orthorhombic Sr₅CaSnGeO₂ (Amm2) was studied in DFT-r2SCAN (remark: doubtful: it includes the strain energy of another functional's geometry), where its excess enthalpy over a mechanical mixture of P4/mmm Sr₆SnGeO₂ and P4/mmm Ca₆SnGeO₂ equals 6.985 meV/atom.